Calculated properties

## Ge2PbC3 [P3m1]
r2SCAN meta-GGA results
average DOS within approximately ±0.4 eV of the Fermi level: 0.150 states/eV per atom

## ordered Hf0.5Ti0.5Si [Pmn2_1, orthorhombic], (1 0 0) facet, 3.7 Å film
DFT (PBEsol) results
average DOS within approximately ±0.2 eV of the Fermi level: 0.719 states/eV per atom